Calculated properties

Q: What does PBEsol+SOC give for the tetragonal Ce1 Ir2 Sn2 (100) surface (P4/nmm) (6.6 Å film) (remark: doubtful)?
A: The density of states within about 0.2 eV of the Fermi level is 2.136 states/eV per atom, the largest spin moment on one atom is 0.615 μB and the largest orbital moment on one atom, in size is 0.813 μB.